| crystal | space group | case | functional | remark | principal ¹⁸³W hyperfine value (smallest in size) [MHz] | principal ¹⁸³W hyperfine value (middle in size) [MHz] | principal ¹⁸³W hyperfine value (largest in size) [MHz] |
|---|---|---|---|---|---|---|---|
| IGZO (InGaZnO4) | P2/m | Zn_Ga–W_In pair, Ga and Zn ordered in rows, charge +1, spin 1/2, on the In site with 6 O at a mean 2.19 Å, about C1 symmetry, nucleus: W with 6 O at 1.87 to 2.07 Å, part of the defect and with the most spin | HSE | transition-metal guests' couplings missed their lab check; much of the isotropic part may be the PAW potential's error; the PAW potential made test molecules' isotropic parts too large; the orbital term is left out, and may be large; the isotropic part lacks core polarization; in a test radical the isotropic part was over 25% off the all-electron value | -81.5 | -93.0 | -190 |